Simulation summary

formula, system, theory, remark, result
"Cl-transfer step from adsorbed SiCl(CH3)3 to the Ru(0001) surface, SiCl(CH3)3* → Si(CH3)3* + Cl*", -, rev-vdW-DF2, not checked against measurements, ΔEr (each adsorbed species calculated separately) -1.23 eV
Si0.5Ge0.5(100)-(2×1) with its dimer atoms each bearing one H, "etch step F2(g) → F (on a further Si and a further Ge) + F (on its neighbour Si), with the surface's Si-Ge parted (the first reaction of F2 near the Ge-Si dimer bond of (*Ge)2(*SiH)GeH), A = 1.22 nm² per surface cell", RPBE//r2SCAN+rVV10, not checked against measurements; one random arrangement of the alloy, reaction energy ΔEr from the isolated reactants to the product -5.14 eV
reaction Ti(C2H5)CpCl2* + H* → TiCpCl2* + C2H6* on Al-terminated Al3Ti(110), -, rev-vdW-DF2, this method puts whole depositions too far uphill; a bond is so stretched that an adsorbate may be little more than its pieces, ΔEr (each adsorbed species calculated separately) -1.17 eV
the reaction N2H4* + Cl* → NH2NH* + HCl* on Rh(111) precovered with 4.0 Cl per nm², 1.01 nm² cell, optB88-vdW//rev-vdW-DF2, not checked against measurements; an adsorbed state may be short-lived, ΔEr (each adsorbed species calculated separately) 1.02 eV
the reaction C2H4* → CH2CH* + H* on Si-terminated TaSi2(10-12), -, r2SCAN+rVV10//rev-vdW-DF2, not checked against measurements, ΔEr (each adsorbed species calculated separately) -0.19 eV
La2O3 (amorphous), "reaction La-O + HF → La-F + H-O of one molecule with one La-O bond, min. found across such bonds", r2SCAN on r2SCAN+rVV10 geometries, the same calculation in r2SCAN+rVV10 missed its lab check on reaction energies; a learned potential made the glass; the search is unsure in glasses with a metal; the attacked bond doesn't fully break, energy of the product minus that of the free molecule plus the empty glass -3.02 eV
*AlH2I → *AlHI + *H on the Al/Co-terminated CoAl(110) facet, -, optB88-vdW//rev-vdW-DF2, this method puts whole depositions too far uphill, ΔEr (each adsorbed species calculated separately) -0.21 eV
"dried amorphous SiO2 with 1.4 × 10¹⁴ free OH/cm² and strained, exposed surface Si", "reaction O-H* + HfCl4 → O-HfCl3* + HCl, slab cell with a surface area of 1.45 nm²", r2SCAN+rVV10, not checked against measurements; one patch of a glass that a learned potential made; the slab has a lower form, E(adsorbed products) − E(separated reactants) -0.81 eV; reaction energy from the separated reactants to the separated products -0.32 eV; energy of desorption of the volatile product 0.49 eV
*Al(C2H5)2 + *IrF6 → *Al(C2H5)2F + *IrF5 on the mixed Al/Ir-terminated IrAl(110) surface, -, rev-vdW-DF2, this method puts whole depositions too far uphill; the surface itself rearranges, ΔEr (each adsorbed species calculated separately) -3.04 eV
"cleavage of iodine from surface-bound AlCl2I, with AlCl2 and I both staying adsorbed, on Al3Ta(110) terminated by aluminum", -, optB88-vdW//rev-vdW-DF2, this method puts whole depositions too far uphill, ΔEr (each adsorbed species calculated separately) 0.36 eV
"amorphous Si2N2O surface terminated with 1.7 NH2, 3.4 OH and 3.4 NH groups per nm²", "reaction N-H* + Si3H8 → N-SiH(SiH3)2* + H2, slab cell with a surface area of 1.18 nm²", HSE06-D3(BJ)//r2SCAN+rVV10, not checked against measurements; its edge-sharing tetrahedra may be unusually reactive; one patch of a glass that a learned potential made; the slab has a lower form, E(adsorbed products) − E(separated reactants) -0.78 eV; reaction energy from the separated reactants to the separated products -0.74 eV; energy of desorption of the volatile product 0.04 eV
SiH(CH3)2* dissociation into SiHCH3* and CH3* on W(110), -, rev-vdW-DF2, not checked against measurements, ΔEr (each adsorbed species calculated separately) -0.75 eV
Mo(110) (clean surface), "reaction Mo(NMe2)4 → C8H23MoN4* + H* (by C-H scission; Mo(NMe2)4 = tetrakis(dimethylamido)molybdenum) at a full inhibitor layer of aniline (bound by aniline → C6H6N* + ½ H2; 2.6 per nm²), slab cell with a surface area of 1.54 nm²", rev-vdW-DF2//r2SCAN+rVV10, "not checked against measurements; other bonds change too; the inhibitors move aside, over an unknown barrier", E(adsorbed products) − E(separated reactants) 0.56 eV
"Br-terminated Si(100)-(2×1), one Br per dimer atom", "etch step (*Si)SiBr3 → *SiBr + SiBr2(g) (SiBr2 leaving; once the site has reacted with 2 HBr), A = 1.18 nm² per surface cell", RPBE//r2SCAN+rVV10, not checked against measurements; includes the strain of a crowded layer, ΔE_rxn before desorption of the products -0.98 eV
reaction Sc(N(CH3)2)2* → Sc(N(CH3)2)* + N(CH3)2* on Al/Sc-terminated Al3Sc(111), -, rev-vdW-DF2, this method puts whole depositions too far uphill, ΔEr (each adsorbed species calculated separately) 0.63 eV
the reaction Mo((CH3)3CN)2(N(CH3)2)2(NH)* → Mo((CH3)3CN)2(HN(CH3)2)(N(CH3)2)N* on Mo/N-terminated β-Mo2N(001), -, rev-vdW-DF2, this method puts whole depositions too far uphill, ΔEr (each adsorbed species calculated separately) 0.07 eV
the reaction CH3NH* → CH3N* + H* on Ru/Si-terminated CsCl-type RuSi(110), -, optB88-vdW//rev-vdW-DF2, not checked against measurements, ΔEr (each adsorbed species calculated separately) -0.13 eV
"*SiBrCl2 → *SiCl2 + *Br on t-WSi2(112) (tetragonal phase, Si-terminated)", -, rev-vdW-DF2, not checked against measurements, ΔEr (each adsorbed species calculated separately) -0.44 eV
"amorphous HfO2 with 6.7 OH per nm², carrying the product of Ru(dmbd)(CO)3 → Ru(dmbd)(CO)2* + CO", "reaction Ru(dmbd)(CO)2* + H2 → Ru(dmbd)(CO)2(H2) (which leaves the surface), 1.19 nm² cell", ωB97M-V//r2SCAN+rVV10, not checked against measurements; one patch of a glass that a learned potential made; the precursor's own reaction is doubtful; the reference surface relaxed to a lower form, E(adsorbed products) − E(separated reactants) -0.26 eV; reaction energy from the separated reactants to the separated products 0.87 eV; energy of desorption of the volatile product 1.13 eV
TaBr4* dissociation to TaBr3* + Br* over ε-TaN(10-11) with N termination, -, optB88-vdW//rev-vdW-DF2, this method puts whole depositions too far uphill, ΔEr (each adsorbed species calculated separately) -0.74 eV
Cu(111) (clean surface), "reaction AlHMe2 → AlHMe* + Me* (AlHMe2 = hydridodimethylaluminium), slab cell with a surface area of 0.88 nm²", optB88-vdW//r2SCAN+rVV10, not checked against measurements, E(adsorbed products) − E(separated reactants) -0.90 eV
the reaction SiH* → H* + Si* on Co(0001), -, rev-vdW-DF2, not checked against measurements, ΔEr (each adsorbed species calculated separately) -0.16 eV
TiF4* + AlH2* ⟶ AlH2F* + TiF3* step at the Al-terminated γ-TiAl (110) slab, -, optB88-vdW//rev-vdW-DF2, this method puts whole depositions too far uphill; a bond is so stretched that an adsorbate may be little more than its pieces, ΔEr (each adsorbed species calculated separately) 0.42 eV
dissociation of adsorbed CCCC into 2 adsorbed C2 on the Si-terminated NbSi2(10-12) surface, -, rev-vdW-DF2, not checked against measurements, ΔEr (each adsorbed species calculated separately) 0.98 eV
the reaction CHNH2* → CHNH* + H* on Si-terminated hexagonal MoSi2(10-11), -, optB88-vdW//rev-vdW-DF2, not checked against measurements, ΔEr (each adsorbed species calculated separately) -0.69 eV
a-Si3N4 with 4.3 NH2/nm² and 4.3 NH/nm², "reaction [C5HF6O2]* + MoCl5 → Cl* + [C5HF6O2]MoCl4 at a full inhibitor layer of hexafluoroacetylacetone (enol) (bound by Hhfac + NH2* → C5HO2F6* + NH3; 1.7 per nm²), slab cell with a surface area of 1.16 nm²", r2SCAN+rVV10, not checked against measurements; its edge-sharing tetrahedra may be unusually reactive; one patch of a glass that a learned potential made; the slab has a lower form, E(adsorbed products) − E(separated reactants) -0.33 eV; reaction energy from the separated reactants to the separated products -0.13 eV
breakdown of CHC already adsorbed on Ni/Si-terminated NiSi(111) into CH* and adsorbed C, -, optB88-vdW//rev-vdW-DF2, not checked against measurements; the surface itself rearranges, ΔEr (each adsorbed species calculated separately) -0.10 eV
hydroxylated wurtzite ZnO(0001) (5.6 bridging OH nm⁻²), "reaction OH* + CF3COOH → O2CCF3* + H2O (surface group's replacement), lateral cell area of 1.08 nm²", rev-vdW-DF2//r2SCAN+rVV10, not checked against measurements; the polar slab has an unscreened field; the product isn't quite the equation's, "reaction energy from separated reactants to separated products -1.06 eV; reaction energy from separated reactants to adsorbed products, before desorption -1.96 eV; energy required to desorb the gaseous product 0.90 eV"
reaction Ni(Me-amd)* + H* → Ni* + HMe-amd* on Al/Ni-terminated NiAl(110), "HMe-amd: N,N'-dimethylacetamidine, Me-amd: N,N'-dimethylacetamidinate", optB88-vdW//rev-vdW-DF2, this method puts whole depositions too far uphill, ΔEr (each adsorbed species calculated separately) 0.60 eV
Si32P4O74 model of phosphosilicate glass with one phosphorus atom per eight silicon atoms, "reaction Si-O + NH3 → Si-NH2 + H-O of one molecule with one Si-O bond, attack at the Si of one SiO4 unit, 1.62 Å bond taken as typical, leaving O shared by 2 Si with a bridging angle of 131°", rev-vdW-DF2 on r2SCAN+rVV10 geometries, the same calculation in r2SCAN+rVV10 missed its lab check on reaction energies; the glass is a bond-switching model, energy of the product minus that of the free molecule plus the empty glass 0.98 eV
the reaction CH3CCH* → CH3CC* + H* on Al-terminated RuAl(100), -, RPBE//rev-vdW-DF2, not checked against measurements; the program warned about an electronic state, ΔEr (each adsorbed species calculated separately) 0.54 eV
the reaction CH2C* → CHC* + H* on Si/Ti-terminated C54-TiSi2(131) (axes a < b < c), -, RPBE//rev-vdW-DF2, not checked against measurements, ΔEr (each adsorbed species calculated separately) 0.68 eV